Relaxed structures from a DFT study of interstitial H near the interface of Al2O3 on In0.5Ga0.5As(110)

They can include metastable forms and reference structures, such as a clean host or a free molecule. Learned potentials proposed many of the starting structures, and made any amorphous part.

A periodic cell (Al60As54Ga30H5In24O90, net moment 1 μB), relaxed in r2SCAN:
263
Lattice="11.849 0 0 0 12.4576 0 0.4713 -0.3127 30.4117" pbc="T T T"
As 1.624 8.382 0.193
As 7.34 8.426 0.17
As 1.635 0.077 0.308
As 7.612 4.38 0.442
Ga 9.112 2.341 0.639
As 1.93 4.252 0.647
Ga 3.214 6.521 0.553
Ga 8.812 6.565 0.622
As 7.852 0.055 0.729
Ga 8.923 10.198 0.661
Ga 2.755 10.421 0.866
Ga 2.906 2.021 0.982
H 8.743 0.141 1.95
In 0.245 8.341 2.449
In 0.135 0.051 2.495
As 10.38 6.335 2.538
In 6.095 8.353 2.483
In 6.009 0.005 2.615
In 0.129 4.246 2.614
In 6.061 4.305 2.556
As 4.435 10.395 2.631
As 10.438 10.372 2.601
As 4.541 2.159 2.734
As 10.434 2.161 2.726
As 4.432 6.332 2.674
As 1.708 0.048 4.63
As 7.659 4.211 4.643
Ga 9.026 6.293 4.648
As 1.713 8.352 4.635
As 7.652 8.361 4.607
As 7.641 0.036 4.686
Ga 9.012 2.122 4.741
As 1.738 4.23 4.687
Ga 3.101 6.31 4.729
Ga 3.07 10.429 4.701
Ga 9.032 10.425 4.657
Ga 3.073 2.126 4.754
In 0.125 0.041 6.72
In 6.067 4.191 6.738
As 10.371 6.257 6.729
In 0.107 8.339 6.704
In 6.067 8.338 6.705
As 4.461 10.412 6.732
As 10.376 10.422 6.725
In 6.06 0.032 6.774
As 4.461 2.113 6.795
As 10.372 2.107 6.799
In 0.118 4.183 6.75
As 4.469 6.264 6.766
As 1.72 0.019 8.799
As 1.711 4.173 8.829
As 7.651 4.165 8.831
Ga 9.016 6.242 8.816
Ga 3.074 6.251 8.804
As 1.706 8.323 8.781
As 7.665 8.322 8.786
Ga 3.079 10.395 8.778
Ga 9.013 10.41 8.79
As 7.648 0.023 8.853
Ga 3.075 2.102 8.856
Ga 9.017 2.094 8.862
As 4.46 6.22 10.835
As 4.479 10.372 10.8
In 6.036 0.014 10.925
In 11.973 0.004 10.881
As 4.441 2.077 10.928
As 10.366 2.079 10.931
In 6.051 4.145 10.912
In 11.976 4.142 10.922
As 10.379 6.222 10.897
In 6.058 8.287 10.857
In 11.97 8.312 10.875
As 10.361 10.387 10.851
As 1.761 -0.054 12.935
Ga 3.107 6.209 12.882
As 1.756 8.294 12.92
Ga 3.158 10.355 12.863
Ga 8.914 10.389 12.857
As 7.587 0.021 13.027
Ga 3.113 2.037 13.031
Ga 8.975 2.065 12.988
As 1.768 4.125 12.972
As 7.606 4.147 13.028
Ga 8.999 6.208 12.966
As 7.618 8.264 12.957
In 11.847 -0.101 14.865
As 10.259 10.306 14.867
As 4.579 10.41 14.868
As 10.453 2.062 14.975
In 12.039 4.114 15.049
As 4.372 6.183 14.986
As 10.443 6.193 14.997
In 5.998 8.232 15.036
In 11.952 8.353 14.961
In 5.989 4.104 15.132
As 4.45 2.01 15.165
In 6.233 0.008 15.32
Ga 2.605 6.457 16.691
Ga 3.043 10.333 16.741
As 1.599 -0.096 16.918
Ga 8.912 10.266 16.931
Ga 2.792 2.018 17.02
As 7.912 3.845 16.974
Ga 9.02 6.029 16.994
As 7.567 8.062 17.155
As 1.404 8.505 17.164
Ga 9.569 1.783 17.276
As 1.496 4.252 17.326
As 7.808 -0.012 17.453
H 4.021 10.489 17.979
H 7.175 3.993 18.29
O 3.583 6.6 18.325
O 10.323 9.949 18.284
O 10.807 2.772 18.433
O 9.974 5.507 18.838
O 3.396 1.404 18.89
O 10.454 0.434 19.044
O 4.977 4.014 19.122
Al 11.332 4.39 19.069
Al 10.976 11.299 19.208
Al 2.097 0.094 19.278
Al 3.784 5.232 19.386
Al 3.854 7.795 19.584
Al 7.029 8.4 19.6
O 5.15 8.977 19.563
Al 9.733 9.054 19.717
O 8.044 9.826 19.679
O 0.786 11.132 19.725
Al 11.155 1.774 19.949
O 8.75 7.613 19.854
Al 4.022 2.631 19.983
O 6.262 11.508 20.056
O 2.774 4.029 20.223
Al 8.991 5.981 20.23
O 1.097 1.314 20.257
Al 4.845 10.565 20.313
O 3.188 11.234 20.25
O 5.931 2.242 20.396
Al 6.242 3.958 20.376
O 0.706 5.653 20.408
O 2.29 8.316 20.357
O 7.341 5.335 20.52
O 4.512 6.441 20.519
Al 1.876 10.06 20.537
Al 6.309 0.618 20.744
O 10.925 3.556 20.716
O 11.27 8.482 20.67
O 10.065 10.691 20.768
Al 8.096 11.144 20.765
Al 0.78 7.342 20.896
O 8.037 0.468 21.106
O 6.686 7.892 21.374
Al 1.655 4.559 21.481
Al 5.934 6.262 21.592
O 10.66 1.144 21.686
O 3.544 2.086 21.665
Al 1.854 1.726 21.782
O 9.81 5.886 21.85
O 5.444 4.436 21.902
Al 11.165 9.896 21.982
O 5.238 0.352 22.067
O 4.969 10.128 22.087
Al 9 1.353 22.228
Al 10.184 4.15 22.213
O 1.174 9.911 22.153
O 7.756 10.419 22.391
O 1.131 3.142 22.504
Al 6.443 9.197 22.533
O 8.723 3.089 22.589
O 2.619 5.378 22.706
O 0.558 7.024 22.707
O 1.404 0.447 22.951
Al 4.817 1.908 22.987
Al 10.614 7.103 22.981
Al 11.456 0.365 23.053
O 5.194 6.529 23.161
O 10.406 8.828 23.188
Al 4.749 11.545 23.227
Al 4.323 4.961 23.326
O 11.032 11.186 23.311
O 8.926 0.38 23.708
O 11.116 4.333 23.681
Al 1.959 9.596 23.71
O 2.883 8.111 23.816
O 6.441 1.9 23.884
Al 1.954 6.551 23.904
Al 7.952 11.324 23.942
O 4.264 3.35 24.034
O 4.073 0.678 24.148
Al 7.579 3.24 24.1
O 3.205 10.825 24.115
O 6.12 8.68 24.168
O 6.253 11.627 24.179
Al 0.442 2.935 24.259
O 11.165 1.499 24.363
Al 4.518 7.58 24.388
Al 2.332 0.52 24.478
O 6.889 4.689 24.636
O 10.103 6.643 24.596
Al 10.715 9.988 24.618
O 3.594 5.953 24.9
O 0.675 9.591 24.899
O 2.041 2.194 24.958
O 8.878 10.228 24.959
Al 9.481 1.222 25.233
Al 11.208 5.276 25.227
Al 6.003 0.598 25.28
O 8.809 2.87 25.336
O 0.901 6.309 25.38
Al 3.692 2.722 25.569
O 12.039 3.775 25.811
Al 6.544 8.431 25.88
O 2.065 -0.248 26.022
O 7.713 0.423 25.969
Al 3.33 10.973 25.953
O 7.512 6.936 26.05
Al 9.26 6.959 26.133
O 4.831 8.052 26.117
O 5.015 1.749 26.336
Al 6.836 5.24 26.271
O 4.938 11.418 26.288
O 10.789 10.271 26.424
Al 3.782 5.535 26.629
O 2.975 3.92 26.725
O 10.211 5.598 26.744
O 2.561 9.589 26.727
Al 0.705 9.814 26.745
Al 8.951 10.028 26.776
O 10.059 1.372 26.885
O 7.117 9.743 26.896
O 5.365 5.325 27.09
Al 1.183 6.701 27.132
Al 8.98 2.985 27.153
Al 1.288 3.568 27.152
O 9.441 8.301 27.247
O 2.897 6.873 27.441
O 7.741 4.265 27.462
Al 3.749 8.48 27.49
O 12.153 8.161 27.56
Al 7.934 0.294 27.748
Al 5.757 10.679 27.676
Al 1.755 0.239 27.827
O 0.946 1.931 27.823
O 0.671 11.235 27.923
O 9.05 11.383 27.94
O 0.745 5.148 27.955
Al 4.961 1.153 28.084
O 3.399 0.478 28.226
O 6.28 -0.179 28.292
Al 11.068 1.753 28.29
O 8.009 1.961 28.285
O 10.397 3.439 28.299
Al 10.84 5.134 28.335
O 4.732 9.519 28.447
Al 10.654 8.175 28.587
Al 10.806 11.309 28.568
Al 6.915 3.305 28.836
O 5.401 2.525 29.031
O 10.948 0.405 29.32
O 10.49 6.538 29.331
O 10.588 9.727 29.431
H 4.683 6.026 29.778
H 1.515 3.707 29.856

A periodic cell (Al60As54Ga30H5In24O90, net moment 1 μB), relaxed in r2SCAN:
263
Lattice="11.849 0 0 0 12.4576 0 0.4713 -0.3127 30.4117" pbc="T T T"
As 1.683 4.278 0.192
As 1.674 8.39 0.189
As 7.347 8.479 0.161
As 1.661 0.173 0.297
As 7.629 4.391 0.458
Ga 3.116 6.327 0.518
Ga 8.823 6.604 0.613
Ga 8.974 10.243 0.59
As 7.99 0.175 0.788
Ga 9.153 2.462 0.818
Ga 2.739 10.477 0.822
Ga 2.832 2.26 0.873
H 8.761 0.078 2.079
In 0.135 0.117 2.437
In 0.259 4.301 2.4
In 0.259 8.377 2.396
In 6.069 8.4 2.444
In 6.005 0.126 2.542
As 10.41 6.356 2.513
In 6.052 4.35 2.558
As 4.42 6.378 2.632
As 10.453 10.423 2.575
As 4.458 10.485 2.584
As 4.494 2.246 2.659
As 10.493 2.264 2.83
As 1.713 0.102 4.595
As 1.735 4.282 4.611
As 7.666 4.26 4.639
Ga 9.051 6.327 4.609
As 1.738 8.4 4.595
As 7.655 8.398 4.566
Ga 9.027 10.465 4.615
As 7.62 0.089 4.659
Ga 3.083 2.181 4.7
Ga 3.124 6.332 4.693
Ga 3.092 10.485 4.651
Ga 9.01 2.159 4.765
In 0.145 0.077 6.686
In 0.134 4.224 6.681
In 6.072 4.232 6.721
As 10.384 6.309 6.707
In 0.133 8.386 6.659
In 6.085 8.376 6.669
As 4.468 10.453 6.707
As 10.378 10.468 6.695
In 6.063 0.073 6.753
As 4.461 2.159 6.766
As 10.383 2.151 6.808
As 4.474 6.314 6.753
As 1.727 0.048 8.782
As 7.654 0.054 8.836
Ga 3.088 2.129 8.831
As 1.713 4.204 8.788
As 7.657 4.198 8.819
Ga 3.084 6.275 8.787
Ga 9.033 6.268 8.795
As 1.71 8.356 8.76
As 7.671 8.353 8.766
Ga 3.093 10.418 8.754
Ga 9.027 10.435 8.769
Ga 9.027 2.119 8.864
As 4.464 6.246 10.829
In 6.071 8.307 10.844
As 4.487 10.398 10.785
As 10.369 10.412 10.839
In 6.049 0.036 10.912
In 11.989 0.024 10.87
As 4.447 2.105 10.916
As 10.379 2.103 10.931
In 6.065 4.168 10.906
In 11.993 4.165 10.894
As 10.388 6.247 10.886
In 11.983 8.334 10.858
As 1.77 -0.041 12.928
Ga 3.119 6.215 12.883
As 1.763 8.305 12.909
As 7.625 8.274 12.949
Ga 3.169 10.362 12.853
Ga 8.928 10.392 12.854
As 7.6 0.031 13.015
Ga 3.126 2.047 13.027
Ga 8.991 2.072 12.995
As 1.771 4.135 12.958
As 7.617 4.158 13.024
Ga 9.014 6.214 12.963
In 11.864 -0.104 14.871
As 10.268 10.309 14.869
As 4.589 10.413 14.857
As 10.462 2.057 14.991
In 12.045 4.113 15.046
As 4.386 6.188 14.987
As 10.45 6.198 15.001
In 6.015 8.234 15.039
In 11.966 8.352 14.959
In 6.012 4.108 15.139
As 4.459 2.021 15.165
In 6.236 0.014 15.305
Ga 2.617 6.445 16.699
Ga 3.059 10.334 16.738
As 1.614 -0.098 16.921
Ga 8.919 10.241 16.941
Ga 2.801 2.02 17.03
As 7.929 3.829 16.984
Ga 9.03 6.016 17.009
As 7.572 8.053 17.166
As 1.423 8.505 17.155
Ga 9.612 1.752 17.323
As 1.5 4.25 17.32
As 7.819 -0.03 17.428
H 4.048 10.489 17.964
H 7.162 4.004 18.278
O 3.582 6.592 18.338
O 10.32 9.948 18.302
O 10.838 2.778 18.452
O 9.976 5.505 18.847
O 3.396 1.403 18.896
O 10.458 0.444 19.04
O 4.982 4.008 19.138
Al 11.345 4.403 19.105
Al 10.967 11.3 19.231
Al 2.097 0.089 19.291
Al 3.792 5.228 19.406
Al 3.849 7.792 19.597
Al 7.026 8.394 19.621
O 5.148 8.973 19.57
Al 9.729 9.047 19.735
O 8.043 9.82 19.699
O 0.782 11.131 19.733
O 8.744 7.604 19.86
Al 11.163 1.777 19.975
Al 4.021 2.626 19.998
O 6.264 11.506 20.063
O 2.768 4.025 20.222
Al 8.987 5.971 20.243
O 3.185 11.22 20.247
O 1.1 1.31 20.27
Al 4.846 10.562 20.326
O 5.933 2.229 20.404
Al 6.241 3.946 20.399
O 0.691 5.634 20.397
O 2.277 8.309 20.357
O 7.338 5.325 20.531
O 4.511 6.442 20.533
Al 1.867 10.055 20.554
O 10.918 3.549 20.736
O 11.26 8.475 20.682
Al 6.303 0.609 20.774
O 10.065 10.692 20.785
Al 8.09 11.133 20.795
Al 0.769 7.329 20.898
O 8.034 0.457 21.127
O 6.682 7.885 21.391
Al 1.648 4.544 21.488
Al 5.928 6.253 21.613
O 10.659 1.13 21.698
O 3.541 2.087 21.678
Al 1.852 1.719 21.802
O 5.434 4.429 21.912
O 9.811 5.874 21.855
Al 11.159 9.892 22.01
O 5.209 0.335 22.07
O 4.964 10.116 22.093
Al 10.178 4.139 22.24
O 1.167 9.902 22.17
Al 9 1.341 22.251
O 7.756 10.408 22.416
O 1.125 3.135 22.512
O 8.717 3.076 22.6
Al 6.437 9.191 22.555
O 2.614 5.372 22.701
O 0.551 7.006 22.699
O 1.402 0.43 22.954
Al 4.806 1.894 23.012
Al 10.61 7.097 22.988
Al 11.455 0.36 23.075
O 5.183 6.513 23.179
O 10.406 8.822 23.212
Al 4.734 11.529 23.239
Al 4.311 4.945 23.344
O 11.032 11.181 23.335
O 8.935 0.37 23.73
O 11.113 4.308 23.703
Al 1.945 9.587 23.737
O 2.865 8.098 23.822
O 6.432 1.876 23.882
Al 1.942 6.534 23.908
Al 7.946 11.328 23.973
Al 7.57 3.211 24.115
O 4.255 3.337 24.055
O 3.192 10.816 24.128
O 4.072 0.656 24.164
O 6.1 8.664 24.18
O 6.242 11.608 24.176
Al 0.451 2.925 24.298
O 11.17 1.487 24.389
Al 4.495 7.56 24.402
Al 2.325 0.5 24.489
O 6.882 4.665 24.637
O 10.083 6.613 24.58
Al 10.71 9.997 24.656
O 2.043 2.175 24.944
O 3.565 5.932 24.906
O 0.648 9.577 24.922
O 8.887 10.226 24.977
Al 11.204 5.255 25.246
Al 5.964 0.563 25.303
Al 9.497 1.21 25.266
O 8.803 2.848 25.345
O 0.88 6.313 25.369
Al 3.667 2.716 25.596
O 12.065 3.773 25.841
Al 6.519 8.392 25.888
O 2.041 -0.261 26.029
O 7.684 0.399 25.969
Al 3.321 10.983 25.98
O 7.488 6.904 26.053
Al 9.235 6.937 26.103
O 4.816 8.012 26.127
Al 6.812 5.206 26.276
O 4.94 11.427 26.283
O 5.003 1.747 26.351
O 10.789 10.326 26.496
Al 3.748 5.508 26.643
O 10.189 5.606 26.738
O 2.578 9.555 26.694
O 2.938 3.9 26.75
Al 0.737 9.79 26.761
Al 8.896 10.003 26.783
O 10.015 1.334 26.938
O 7.081 9.712 26.885
O 5.336 5.297 27.079
Al 1.168 6.691 27.122
Al 8.96 2.956 27.163
O 9.435 8.293 27.197
Al 1.254 3.555 27.256
O 2.878 6.858 27.445
O 7.701 4.225 27.47
O 12.142 8.15 27.544
Al 3.742 8.456 27.499
Al 7.937 0.283 27.744
Al 5.749 10.678 27.678
Al 1.719 0.227 27.876
O 0.89 1.898 27.858
O 0.745 11.158 27.945
O 8.976 11.329 27.949
O 0.703 5.176 27.951
Al 4.946 1.141 28.099
O 3.39 0.447 28.203
O 10.362 3.454 28.221
O 6.271 -0.184 28.299
O 8.004 1.937 28.331
Al 10.81 5.13 28.328
Al 11.016 1.74 28.433
O 4.714 9.523 28.44
Al 10.808 11.228 28.403
Al 10.636 8.152 28.55
Al 6.905 3.274 28.858
O 5.387 2.503 29.067
O 10.924 0.25 29.246
O 10.451 6.539 29.322
O 10.573 9.697 29.383
H 4.682 6.038 29.804
H 10.847 2.41 30.226

A periodic cell (Al60As54Ga30H5In24O90, charge -1), relaxed in r2SCAN:
263
Lattice="11.849 0 0 0 12.4576 0 0.4713 -0.3127 30.4117" pbc="T T T"
As 1.655 4.001 0.2
As 7.59 7.918 0.184
As 1.666 8.106 0.207
As 1.652 12.282 0.34
Ga 3.111 6.05 0.529
As 7.693 3.909 0.566
Ga 9.038 1.774 0.662
Ga 8.999 9.862 0.678
Ga 9.076 6.001 0.75
As 7.749 12.1 0.808
Ga 2.73 1.954 0.921
Ga 2.76 10.161 0.892
H 8.556 12.101 2.088
In 0.251 3.977 2.424
In 6.165 8.022 2.393
In 0.283 8.066 2.438
In 0.18 12.219 2.517
As 10.484 1.887 2.642
In 6.043 3.981 2.596
As 4.453 6.043 2.623
As 4.481 10.075 2.632
As 10.471 10.097 2.639
As 4.423 1.931 2.688
As 10.493 6.026 2.734
In 5.871 12.248 2.699
As 1.735 3.97 4.631
As 1.753 8.089 4.635
As 7.65 8.107 4.599
Ga 9.021 1.892 4.667
As 7.675 3.975 4.666
Ga 3.141 6.033 4.689
Ga 9.051 6.059 4.728
Ga 3.11 10.157 4.701
Ga 9.016 10.175 4.652
As 1.745 12.242 4.653
As 7.629 12.271 4.681
Ga 3.07 1.893 4.758
As 10.387 1.9 6.744
In 0.135 3.98 6.7
In 0.131 8.134 6.686
In 6.079 8.122 6.697
As 4.486 10.205 6.747
As 10.379 10.212 6.719
In 0.137 12.281 6.713
As 4.471 1.906 6.802
In 6.085 3.977 6.751
As 4.481 6.046 6.76
As 10.392 6.055 6.797
In 6.074 12.292 6.786
Ga 9.039 1.929 8.829
As 1.713 4.005 8.808
As 7.671 3.997 8.848
Ga 3.086 6.079 8.791
As 1.721 8.158 8.777
As 7.672 8.15 8.792
Ga 3.094 10.23 8.781
Ga 9.028 10.233 8.785
As 1.728 12.31 8.803
Ga 3.083 1.937 8.851
Ga 9.033 6.078 8.857
As 7.672 12.313 8.856
As 4.471 6.09 10.834
As 4.491 10.25 10.811
As 10.374 10.257 10.85
In 6.049 -0.105 10.918
As 4.445 1.953 10.931
As 10.379 1.952 10.924
In 6.064 4.014 10.92
In 11.993 4.014 10.911
As 10.394 6.095 10.932
In 6.065 8.161 10.859
In 11.988 8.183 10.868
In 11.986 12.334 10.883
Ga 8.922 10.305 12.848
Ga 3.126 6.117 12.884
As 1.771 8.201 12.917
Ga 3.169 10.268 12.873
As 1.774 12.319 12.941
As 7.596 -0.062 13.024
Ga 3.124 1.956 13.033
Ga 8.991 1.982 12.996
As 1.775 4.041 12.975
As 7.614 4.059 13.043
Ga 9.003 6.12 12.985
As 7.624 8.181 12.966
In 11.865 -0.14 14.872
In 11.938 8.289 14.93
As 10.274 10.266 14.85
As 4.573 10.359 14.892
As 10.468 2.019 15.003
As 4.393 6.139 14.994
As 10.429 6.138 15.02
In 12.051 4.077 15.06
In 6.014 8.191 15.051
As 4.464 1.98 15.168
In 6.02 4.062 15.162
In 6.23 -0.034 15.31
Ga 2.621 6.472 16.686
Ga 2.999 10.304 16.739
As 1.625 -0.071 16.925
Ga 8.923 10.273 16.906
Ga 2.811 2.058 17.02
As 7.938 3.823 17.018
Ga 9.022 6.025 17.037
As 1.356 8.483 17.141
As 7.582 8.066 17.177
Ga 9.625 1.753 17.335
As 1.514 4.284 17.334
As 7.815 -0.023 17.426
H 3.943 10.396 18.003
H 7.194 3.955 18.335
O 3.597 6.687 18.319
O 10.339 10.027 18.263
O 10.823 2.876 18.46
O 3.407 1.492 18.901
O 9.975 5.591 18.864
O 10.482 0.541 18.989
O 4.979 4.117 19.129
Al 11.346 4.49 19.108
Al 10.985 11.39 19.174
Al 2.107 0.186 19.286
Al 3.791 5.335 19.401
Al 3.868 7.896 19.568
Al 7.047 8.477 19.613
O 5.177 9.066 19.563
Al 9.745 9.151 19.707
O 8.047 9.914 19.661
O 0.788 11.233 19.723
O 8.774 7.709 19.882
Al 11.168 1.877 19.957
Al 4.026 2.735 19.988
O 6.264 11.614 20.043
O 2.774 4.137 20.234
O 3.201 11.322 20.234
O 1.105 1.415 20.258
Al 9.004 6.077 20.266
O 2.3 8.41 20.335
Al 4.86 10.653 20.308
O 5.936 2.348 20.394
Al 6.246 4.065 20.383
O 0.703 5.753 20.404
O 7.348 5.438 20.532
O 4.519 6.55 20.523
Al 1.884 10.15 20.517
O 11.298 8.603 20.637
Al 6.31 0.723 20.739
O 10.929 3.664 20.748
O 10.068 10.798 20.728
Al 8.096 11.248 20.734
Al 0.783 7.445 20.901
O 8.043 0.579 21.083
O 6.699 7.989 21.386
Al 1.655 4.672 21.496
Al 5.936 6.365 21.607
O 10.653 1.241 21.658
O 3.546 2.203 21.672
Al 1.855 1.848 21.784
O 5.442 4.544 21.908
O 9.822 5.987 21.884
Al 11.179 10.001 21.948
O 5.231 0.464 22.05
O 1.19 10.01 22.13
O 4.981 10.223 22.075
Al 8.997 1.469 22.216
Al 10.203 4.256 22.261
O 7.758 10.541 22.364
O 1.126 3.257 22.51
Al 6.463 9.304 22.537
O 8.732 3.198 22.61
O 2.612 5.494 22.72
O 0.561 7.126 22.71
O 1.409 0.552 22.934
Al 11.459 0.481 23.035
Al 4.822 2.023 22.996
Al 10.624 7.193 23.038
O 5.195 6.634 23.175
O 10.423 8.929 23.158
O 11.021 11.301 23.245
Al 4.749 11.649 23.199
Al 4.31 5.078 23.341
O 8.934 0.501 23.693
O 11.124 4.451 23.736
Al 1.976 9.714 23.689
O 2.884 8.224 23.812
O 6.441 2.007 23.882
Al 1.945 6.666 23.941
Al 7.944 11.456 23.919
O 4.27 3.468 24.044
O 4.08 0.773 24.134
Al 7.579 3.344 24.129
O 3.233 10.929 24.099
O 6.242 11.727 24.15
O 6.148 8.776 24.165
O 11.177 1.62 24.343
Al 0.457 3.063 24.3
Al 4.521 7.699 24.396
Al 2.337 0.647 24.455
Al 10.711 10.113 24.563
O 6.913 4.795 24.688
O 10.109 6.759 24.65
O 2.061 2.309 24.933
O 3.578 6.079 24.909
O 0.695 9.777 24.858
O 8.861 10.342 24.902
Al 9.505 1.323 25.226
Al 5.962 0.675 25.282
Al 11.21 5.381 25.321
O 8.818 2.964 25.357
O 0.886 6.454 25.416
Al 3.679 2.87 25.588
O 7.695 0.493 25.931
O 12.09 3.887 25.858
Al 6.559 8.559 25.89
Al 3.357 11.119 25.925
O 2.053 -0.137 25.994
O 7.52 7.064 26.105
O 4.818 8.243 26.101
Al 9.277 7.069 26.206
O 4.986 1.858 26.326
Al 6.829 5.374 26.319
O 10.785 10.494 26.313
O 4.957 11.585 26.279
O 2.967 4.05 26.747
Al 3.737 5.682 26.652
Al 0.685 10.1 26.692
Al 8.977 10.214 26.718
O 10.181 5.673 26.81
O 2.554 9.822 26.77
O 10.086 1.381 26.865
O 7.129 9.902 26.878
O 5.334 5.521 27.069
Al 8.976 3.16 27.153
Al 1.133 6.899 27.19
O 9.475 8.52 27.168
Al 1.287 3.746 27.277
O 2.873 7.053 27.422
O 7.695 4.378 27.528
O 12.226 8.471 27.471
Al 3.724 8.646 27.478
Al 7.922 0.407 27.696
Al 5.766 10.808 27.669
Al 1.752 0.405 27.763
O 0.932 2.033 27.804
O 0.503 11.567 27.933
O 0.749 5.322 27.977
O 9.054 11.523 27.967
Al 4.94 1.266 28.076
O 3.374 0.592 28.241
Al 11.061 1.91 28.215
O 8.036 2.052 28.23
O 10.405 3.546 28.217
O 6.281 -0.053 28.287
O 4.743 9.65 28.439
Al 10.855 5.301 28.539
Al 10.735 8.465 28.464
Al 10.715 11.569 28.752
Al 6.941 3.34 28.88
O 5.402 2.627 29.005
O 10.684 6.921 29.126
O 10.678 0.77 29.5
O 10.608 9.925 29.457
H 4.657 5.731 29.797
H 10.704 4.873 30.227
